First-principles data

Formula & Space group & Functional & E$_{form}$ [eV/atom] \\
\hline
trigonal CsTlW$_{2}$O$_{8}$ & P$\bar{3}$ & r2SCAN+U & -1.9 \\
tetragonal Al$_{2}$PI$_{2}$Br & I$\bar{4}$ & PBE0 & -0.8 \\
monoclinic AgVO$_{4}$ & C2/c & r²SCAN & -1.4 \\
marcasite-type OsAs$_{2}$ & - & r2SCAN+rVV10 & -0.3 \\